- amorphous InGaZnO4 of low density (5.24 g/cm³), O atom (bonded to 1 In, 1 Ga and 2 Zn; to 1 In, 1 Ga and 1 Zn without the defect; 3.48 Å from the defect) at interstitial H (charge -1; as a hydroxyl; nearest metals Zn at 2.7 Å, In at 2.7 Å, Ga at 3.0 Å, Ga at 3.1 Å and In at 3.2 Å): HSE06 on r²SCAN geometries (remark: such values missed their lab check; a learned potential made the glass; metals trap two of the electrons, and in HSE06 such forms are almost never as stable as charge +1; includes a lasting rearrangement of the glass) NQCC C_Q for ¹⁷O 3.31 MHz